First-principles data

PBEsol predicts that TiMo5 (C2/m, #12) has an atomic volume of 15.3 A^3/atom. HSE06 gives LaAu2Zn2 (I4/mmm, #139) an atomic volume of 21.2 A^3/atom.